Calculated properties

We ran r²SCAN+rVV10 on the band of the antisymmetric Hf-O stretch of OH bonded to Hf (one mode per cell) at the reacting site before the step Hf-O-H* + Zr(NMe2)4 → Hf-O-Zr(NMe2)3* + HNMe2 (earlier: HfCl4 binds at O-H and loses Cl as HCl, then H2O replaces the grafted group's Cl with OH, releasing HCl (three times)) on hydroxylated (101) face of α-cristobalite SiO2 with 4.9 OH nm⁻² present as single silanols (cell covering 1.6 square nanometres) and found that its ⟨d⟩ of the stretching bonds is 2.026 Å and its Cartesian harmonic force constant k coupling the two atoms along their bond is 14.5 eV/Å².